First-principles data

hydroxylated α-Al2O3(0001) surface with 15.3 bridging OH groups per nm², Al atom (bonded to C and 2 Cl, and to O of the surface) of intact adsorbed AlMeCl2, surface coverage 0.73 nm⁻²
functional: r2SCAN ΔSCF on r2SCAN+rVV10 geometries
remark: its lab check passed, but had no case like this
Al 2p3/2 BE shift from the substrate signal: 1.17 eV
Al 2p3/2 XPS shift due to initial-state effects, measured from the substrate's own peak: 1.00 eV
final-state contribution to the Al 2p3/2 core-level shift relative to the substrate peak: 0.17 eV